With RPBE + harmonic transition-state theory on rescaled r2SCAN geometries and vibrations, we obtain for S migration by the interstitial mechanism in NbAl3 (space group I4/mmm) (in the slowest direction, nearly isotropic) (remark: not checked against measurements; most of the impurity would be trapped at vacancies, so a measured diffusivity would be lower; reaching this path from the most stable site may cost more) a log10 diffusivity (m²/s, T = 100 °C) of -21.1, a log10 diffusivity (m²/s, T = 400 °C) of -14.0, a log10 diffusivity (m²/s, T = 800 °C) of -10.8, a diffusion E_a (local Arrhenius slope, 400 °C) of 1.17 eV and a log₁₀ of the diffusivity prefactor in m²/s at 400 °C of -5.2.